DFT results

| Formula | Method | Remark | Result |
|---|---|---|---|
| isolated Al adatom on Al(111) with 0.25 ML of Mg substituted into the surface layer | transition-state theory on r²SCAN+rVV10 | not checked against measurements; the added element's arrangement is assumed; the prefactor is assumed, and may be tenfold off | rate per path of exchange with a surface atom (25 °C) 1.4 s⁻¹; rate per path of exchange with a surface atom (100 °C) 550 s⁻¹; rate per path of exchange with a surface atom (250 °C) 480000 s⁻¹; rate per path of exchange with a surface atom (400 °C) 2.1e+07 s⁻¹ |
| Mn/Cu(110) (single adatom, 1.5% biaxial tensile strain) | transition-state theory on RPBE with r²SCAN+rVV10's prefactor | not checked against measurements; the prefactor is assumed, and may be tenfold off; only a scale, as the barrier is under 3 kT | rate per path of exchange with a surface atom (400 °C) 1.5e+11 s⁻¹ |